According to DFT-r2SCAN, Pt8Sb (I4/mmm) has a net moment of 0.0 μB per atom.

At the r2SCAN+D4 level, MoBTe3 (P-3m1) shows a net moment of 0.0 μB per atom.

At the DFT-r2SCAN level, Cu3ZnGa2Si5AsP12 (P1) shows a net moment of 0.0 μB per atom.

According to DFT-r2SCAN, NbB2 (niobium diboride) (P-3m1) has a net moment of 0.0 μB per atom.